Simulation summary

## corundum (Al2O3), C-Y pair (C_{Al}–Y_{Al}), charge +2, spin 1/2, about C1 symmetry, nucleus: Al with 5 O at 1.80 to 1.95 Å, 1.85 Å from the atom with the most spin
HSE06 results
remark: the isotropic part lacks core polarization
isotropic ²⁷Al hyperfine coupling a: -16.9 MHz
axial ²⁷Al hyperfine coupling b (A∥ = a + 2b): 0.92 MHz

## wurtzite AlN in P63mc, Ag on Al's site, charge +1, spin 3/2, about C3v symmetry, nucleus: Al with 4 N at 1.87 to 1.89 Å, 3.17 Å from the atom with the most spin, mean of 6 alike
DD-PBE0 on HSE06 geometries results
remark: the isotropic part lacks core polarization
isotropic ²⁷Al hyperfine coupling a: -5.50 MHz
axial ²⁷Al hyperfine coupling b (A∥ = a + 2b): 0.43 MHz